trigonal AlBe2Mn3 [No. 164] was studied in DFT (r2SCAN), where its net magnetic moment μ equals 0.00 μ_B/atom.
LiMnP [P4/nmm] was studied in DFT (r2SCAN), where its maximum spin polarization of the current over all directions equals 0.0 %, its largest altermagnetic splitting between spin-up and spin-down bands equals 0.00 eV and its average altermagnetic spin splitting equals 0.000 eV.
Within r2SCAN+U, tetragonal MnCsF4 [No. 127] is found to have a density of 4.43 g/cm³.
low-temperature V3O5 was studied in hybrid DFT (HSE06), where its net magnetic moment μ equals 0.12 μ_B/atom.
tetragonal BaCs3ClF4 [No. 140] was studied in DFT (r2SCAN), where its volume per atom equals 29.2 Å3/atom.
trigonal Ni2YCeP2 [No. 164] was studied in DFT (r2SCAN), where its bulk modulus equals 125 GPa.
Within DFT (r2SCAN), orthorhombic In2CaTe4 [No. 66] is found to have a volume per atom of 34.9 Å3/atom.
monoclinic IrFeCa2O6 [No. 14] was studied in DFT (r2SCAN), where its volume per atom equals 11.3 Å3/atom.
rhombohedral HgSrO2 [No. 166] was studied in r2SCAN+U, where its calculated direct band gap equals 3.30 eV.
orthorhombic InPtYb [No. 62] was studied in DFT (r2SCAN), where its formation energy equals -1.03 eV/atom.
Within DFT (r2SCAN), RbAgPd2O4 [I4/mmm] is found to have a bulk modulus of 110 GPa.
Within DFT (PBE), orthorhombic PdBa2Te2 [No. 72] is found to have an energy relative to competing phases of 97 meV/atom.